formula, symmetry, system, method, result
NaLa2TaO6, P21/c, under uniaxial strain of +3% in the [100] direction, HISS, computed band gap 6.51 eV
NaAgS, F-43m, -, PET-OMAD-S (machine-learned potential), longitudinal acoustic velocity (polycrystalline average) 3.747 km/s; aggregate shear-wave velocity VS 1.837 km/s; Debye temperature from elastic constants 226.7 K